zb-GaN supercell with Zn substituted at 18.8% of the cation positions and 6.25% of the N positions emptied to compensate, 0 GPa, Ga39Zn9N45 quasirandom supercell, single configuration / GGA-PBEsol (remark: the same calculation in HSE06 missed its lab check) / computed bandgap (counting any defect levels) 0.64 eV
Mg:Hf0.5Zr0.5O2 in the antipolar Pbca phase, 3.12 cation% Mg, with compensating V_O on 1.56% of O sites, epitaxially strained to the (001) plane of the polar phase at 0% biaxial strain, in its own lowest-energy orientation, single Zr16Hf15MgO63 SQS / r2SCAN+rVV10 (remark: not checked against measurements) / computed bandgap (counting any defect levels) 4.27 eV
polar Pca2₁ ZrO2 containing Mn on 3.12% of cation sites together with compensating O-site vacancies on 1.56% of O sites, zero stress, one Zr31MnO63 SQS supercell, coherent switching path through the t-phase / HSE06 on r2SCAN+rVV10 geometries / computed bandgap (at the transition state) 3.89 eV
antipolar orthorhombic (Pbca) ZrO2 with Bi on 12.5% of the cation sites and compensating vacancies on 3.12% of the O sites, stress-free, one quasi-random Zr28Bi4O62 cell / r²SCAN (remark: not checked against measurements) / computed bandgap (counting any defect levels) 2.97 eV
P42/nmc tetragonal HfO2 containing 6.25% lanthanum and 6.25% tantalum on the metal sites, epitaxially strained to the (001) plane of the polar phase at -2% biaxial strain, in its own lowest-energy orientation, single Hf28La2Ta2O64 SQS / GGA-PBEsol (remark: not checked against measurements; the tetragonal cell is distorted, and is tetragonal only on average) / computed bandgap (counting any defect levels) 3.92 eV
monoclinic (P21/c) Hf0.5Zr0.5O2 with Ga on 12.5% of the cation sites and compensating vacancies on 3.12% of the O sites, stress-free, one quasi-random Hf14Zr14Ga4O62 cell / HSE (remark: not checked against measurements) / computed bandgap (counting any defect levels) 5.39 eV
tetragonal ZrO2 (P42/nmc) whose cation sites are 6.25% Al and 6.25% Ga and whose O sites are 3.12% vacant for charge compensation, 0 GPa, Zr28Al2Ga2O62 quasirandom supercell, single configuration / HSE06 on r2SCAN+rVV10 geometries (remark: not checked against measurements; the tetragonal cell is distorted, and is tetragonal only on average) / computed bandgap (counting any defect levels) 5.33 eV
polar orthorhombic (Pca21) ZrO2 with C on 3.12% of the cation sites, zero stress, one Zr31CO64 SQS supercell, coherent switching path through the t-phase / HSE06 on r2SCAN+rVV10 geometries / computed bandgap (at the transition state) 4.92 eV
rock salt GaN with Y on 33.3% of the cation sites, stress-free, one quasi-random Ga32Y16N48 cell / r2SCAN+rVV10 (remark: the same calculation in HSE06 missed its lab check) / computed bandgap (counting any defect levels) 1.81 eV
4-layer stack of GaS in AbbA BccB CaaC AbbA stacking, stacking notation starts at the bottom, capitals mark anions / HSE06 on r2SCAN+rVV10 geometries (remark: not checked against measurements) / computed bandgap 2.55 eV
180° domain wall on (100) in polar orthorhombic (Pca21) Zr0.75Hf0.25O2, with the tetragonal pattern kept and the polar layers in register, cations ordered with one Hf in each 12-atom cell / HSE06 on r2SCAN+rVV10 geometries (remark: not checked against measurements) / computed bandgap (of a single domain, on the supercell's k-mesh) 5.60 eV / computed bandgap (with the walls, on the supercell's k-mesh) 5.40 eV / valence band maximum relative to that of a single domain 0.09 eV / conduction band edge energy referenced to the single-domain conduction band edge -0.11 eV
rock salt Ga0.75Sc0.25N with Lu on 4.17% of the cation sites, stress-free, one quasi-random Ga34Sc12Lu2N48 cell / HSE06 on r2SCAN+rVV10 geometries (remark: this method missed its lab check) / computed bandgap (counting any defect levels) 2.56 eV
(Zn, Hf)-codoped w-GaN with Zn on 8.33% and Hf on 8.33% of cation sites, 0 GPa, Ga40Zn4Hf4N48 quasirandom supercell, single configuration / HSE06 on r2SCAN+rVV10 geometries (remark: this method missed its lab check) / computed bandgap (counting any defect levels) 2.91 eV
polar Pca2₁ ZrO2 containing Co on 6.25% of cation sites together with compensating O-site vacancies on 3.12% of O sites, 0 GPa, Zr30Co2O62 quasirandom supercell, single configuration / r2SCAN+rVV10 (remark: not checked against measurements) / computed bandgap (counting any defect levels) 2.04 eV
wurtzite-type GaN doped with beryllium on 8.33% of the cation sites and oxygen on 8.33% of the anion sites, 0 GPa, Ga44Be4N44O4 quasirandom supercell, single configuration / GGA-PBEsol (remark: the same calculation in HSE06 missed its lab check) / computed bandgap (counting any defect levels) 1.97 eV
180° domain wall on (010) in polar orthorhombic (Pca21) ZrO2, with the tetragonal pattern reversed and the polar layers shifted by half a cell, strained across the polar axis by -3% along a and 0% along b / r2SCAN+rVV10 (remark: not checked against measurements) / computed bandgap (of a single domain, on the supercell's k-mesh) 4.43 eV / computed bandgap (with the walls, on the supercell's k-mesh) 4.10 eV / valence band maximum relative to that of a single domain 0.06 eV / conduction band edge energy referenced to the single-domain conduction band edge -0.27 eV